DFT results

Formula	Symmetry	Method	Result
NpSi₃	#123	HSE06	density of states within about 0.4 eV of the Fermi level 0.433 states/eV per atom; largest spin moment on one atom 3.211 μB
urea (CH₄N₂O)	-	r2SCAN+rVV10	hole mass (harmonic mean over directions) 4.618 m_e